DFT results

We ran BLYP on the lead mercury sulfide Pb3HgS4 (P4/mmm, #123) and found that its calculated energy band gap is 0.0 eV.
We ran DFT-LDA on the bismuth selenide Bi8Se3 (R-3m, #166) and found that its calculated energy band gap is 0.0 eV.
When an isolated sheet of TaMoS2Se2 is calculated with HSE06 hybrid DFT, the calculated energy band gap is 0.0 eV.
When helium (Im-3m, #229) is calculated with GW (G₀W₀@PBEsol), the calculated energy band gap is 27.0 eV.